Simulation summary

Formula & System & Method & Remark & Lower bound on log10 of the ratio of the uptake rate on H-terminated Ge to that on SiO2 at 400 °C & Lower bound on log10 of the ratio of the uptake rate on H-terminated Ge to that on SiO2 at 500 °C & Lower bound on log10 of the ratio of the uptake rate on H-terminated Ge to that on SiO2 at 600 °C & High end of the range of log10(rate of uptake on Ge with H termination / rate on SiO2) at 400 °C & High end of the range of log10(rate of uptake on Ge with H termination / rate on SiO2) at 500 °C & High end of the range of log10(rate of uptake on Ge with H termination / rate on SiO2) at 600 °C \\
\hline
H/Ge(100)-(2×1) (1 H per dimer atom) vs a-SiO2 (OH density 4.1 nm⁻²) & initial uptake of BCl3 with no inhibitor, precursor gas at 10 Pa & transition-state theory on optB88-vdW//r2SCAN+rVV10 (no better than guessing on published processes) & r2SCAN+rVV10 missed its lab check on sticking probabilities; first steps on ideal surfaces, not a film's selectivity; one patch of a glass that a learned potential made; the limits are for a further step that takes 1 s or no time; the slab has a lower form; this approach missed its lab check on selectivity & -10.5 & -9.1 & -8.0 & -3.4 & -3.0 & -2.6 \\